| Compound | Space group | Method | Result |
|---|---|---|---|
| orthorhombic ordered Ga$_{0.5}$Al$_{0.5}$N | Pna2$_1$ | r2SCAN | formation energy -1.14 eV per atom |
| cubic GdNi$_2$Sn | Fm$\bar{3}$m | r2SCAN | density 9.61 g/cm³; energy above competing phases 118 meV/atom; cohesive energy 4.53 eV/atom; states at Fermi level 0.77 per eV per atom |
| rhombohedral MoPd$_4$ | R$\bar{3}$m | r2SCAN | density 11.57 g/cm³; energy above competing phases 68 meV/atom; cohesive energy 4.42 eV/atom; states at Fermi level 1.20 per eV per atom |
| monoclinic Ag$_2$HgSnTeSe$_3$ | Cm | r2SCAN+rVV10 | density 6.47 g/cm³; energy above competing phases 33 meV/atom; cohesive energy 2.87 eV/atom |